Calculated properties

Compound; Case; Method; Remark; Result
gas-phase ligand exchange Sc(acac)3 + AlH3 → ScH(acac)2 + AlH2(acac); acac: acetylacetonate; PBE0-D3(BJ)//ωB97X-D3(BJ); not checked against measurements; molar reaction enthalpy ΔrH at T = 298 K -10.9 kJ/mol
gas-phase protolysis Ru(acac)3 + HCl → Ru(acac)2Cl + Hacac; Hacac: acetylacetone (enol), acac: acetylacetonate; r2SCAN-D4//ωB97X-D3(BJ); the same calculation in ωB97M-V missed its lab check on transition metals' reaction enthalpies; molar reaction enthalpy ΔrH at T = 298 K 87.5 kJ/mol
addition MoOCl3(g) + Si2H6(g) → Mo(SiH3O)(SiH3)Cl3(g); -; PW6B95-D3(BJ)//ωB97X-D3(BJ); not checked against measurements; molar reaction enthalpy ΔrH at T = 298 K -60.2 kJ/mol
the gas-phase ligand exchange Nb(CH3)2F3 + Al(CH3)3 → Nb(CH3)3F2 + Al(CH3)2F; -; PBE0-D3(BJ)//ωB97X-D3(BJ); not checked against measurements; molar reaction enthalpy ΔrH at T = 298 K -22.5 kJ/mol
protolytic elimination of H2 from SiHI2OH + H2O to form SiI2(OH)2 in the gas phase; -; PBE0-D3(BJ)//ωB97X-D3(BJ); -; molar reaction enthalpy ΔrH at T = 298 K -89.6 kJ/mol
gas-phase ligand exchange Ta((CH3)3CN)(N(CH3)2)3 + AlH(CH3)2 → TaH((CH3)3CN)(N(CH3)2)2 + Al(N(CH3)2)(CH3)2; -; ωB97M-V//ωB97X-D3(BJ); not checked against measurements; "molar reaction enthalpy ΔrH at T = 298 K -7.1 kJ/mol; ΔGr at 1 bar and 100 °C -12.9 kJ/mol; ΔGr at 1 bar and 200 °C -14.8 kJ/mol; ΔGr at 1 bar and 300 °C -16.7 kJ/mol; ΔGr at 1 bar and 400 °C -18.7 kJ/mol"
gas-phase abstraction Ni(EtCp)2 + CH3 → Ni(cyclo[C(CHCH3)CHCHCHCH])(EtCp) + CH4; -; r2SCAN-D4//ωB97X-D3(BJ); the same calculation in ωB97M-V missed its lab check on transition metals' reaction enthalpies; molar reaction enthalpy ΔrH at T = 298 K -102.6 kJ/mol
protolytic elimination of HI from Ti(CH3O)2I2 + CH3OH to form Ti(CH3O)3I in the gas phase; -; PW6B95-D3(BJ)//ωB97X-D3(BJ); the same calculation in ωB97M-V missed its lab check on transition metals' reaction enthalpies; molar reaction enthalpy ΔrH at T = 298 K 7.8 kJ/mol
gas-phase reaction MoH2Cp2 + cyclo[NHSiH2NHSiH2] → MoH(NHSiH2NHSiH3)Cp2; "second reactant: a molecular model of a silazane ring of two Si; surface modeled: silicon nitride"; PBE0-D3(BJ)//ωB97X-D3(BJ); "not checked against measurements; a structure keeps a stray imaginary mode"; molar reaction enthalpy ΔrH at T = 298 K -1.5 kJ/mol
the gas-phase protolysis SiF(OCH3)3 + CH3OH → Si(OCH3)4 + HF; -; PBE0-D3(BJ)//ωB97X-D3(BJ); -; molar reaction enthalpy ΔrH at T = 298 K 35.8 kJ/mol
gas-phase insertion reaction of GeH2 with MoOCl4 giving MoO(GeH2Cl)Cl3; -; r2SCAN-D4//ωB97X-D3(BJ); the same calculation in ωB97M-V missed its lab check on transition metals' reaction enthalpies; molar reaction enthalpy ΔrH at T = 298 K -209.8 kJ/mol
the gas-phase ligand exchange MoO2Cl2 + Ga(CH3)3 → MoO2(CH3)Cl + Ga(CH3)2Cl; -; CCSD(T)//ωB97X-D3(BJ); not checked against measurements; molar reaction enthalpy ΔrH at T = 298 K -26.0 kJ/mol
the gas-phase ligand exchange InCl3 + Al(N(CH3)2)3 → In(N(CH3)2)Cl2 + Al(N(CH3)2)2Cl; -; PW6B95-D3(BJ)//ωB97X-D3(BJ); not checked against measurements; molar reaction enthalpy ΔrH at T = 298 K 7.8 kJ/mol
vapor-phase conversion of Al(CH3)2Cl and SiH(CH3)3 into AlH(CH3)Cl and Si(CH3)4 by exchange of ligands; -; PBE0-D3(BJ)//ωB97X-D3(BJ); not checked against measurements; molar reaction enthalpy ΔrH at T = 298 K 2.5 kJ/mol
gas-phase protolysis Ru(EtCp)(dmpd) + HCOOH → Ru(HCOO)(dmpd) + EtCpH; EtCpH: 1-ethylcyclopentadiene, dmpd: 2,4-dimethylpentadienyl; r2SCAN-D4//ωB97X-D3(BJ); the same calculation in ωB97M-V missed its lab check on transition metals' reaction enthalpies; molar reaction enthalpy ΔrH at T = 298 K 136.9 kJ/mol
vapor-phase conversion of ZrF4 and SiH2I2 into ZrF3I and SiH2FI by exchange of ligands; -; CCSD(T)//ωB97X-D3(BJ); not checked against measurements; molar reaction enthalpy ΔrH at T = 298 K -19.3 kJ/mol